formula & system & functional & remark & E(pre-reaction complex) − E(surface) − E(gas-phase reactant) [eV] & energy of reaction ΔEr (reactants and products both separated) [eV] & pre-desorption reaction energy E_rxn (vs. separated reactants) [eV] & desorption energy E_des of the gaseous product [eV] \\
\hline
α-cristobalite SiO2(101) with 4.9 single silanols per nm² & reaction O-SiHMe2* + H2O → O-SiMe2(OH)* + H2 (co-reactant's ligand exchange; following O-H* + SiH2Me2 → O-SiHMe2* + H2; the grafted Si is bonded to one O of the surface), 1.63 nm² cell & RPBE//r²SCAN+rVV10 & not checked against measurements & -0.27 & -1.08 & -1.08 & 0.00 \\